DFT results

Compound & Space group & System & Theory & Result \\
\hline
RbPbTlBr$_6$ & P312, no. 149 & (11$\bar{2}$0) slab, 3.8 Å film & mBEEF & electron affinity χ 4.8 eV \\
Cd2Hg4S3Se3 & Cm & - & Stillinger-Weber (force field) & mean atomic volume 26 Å³/atom \\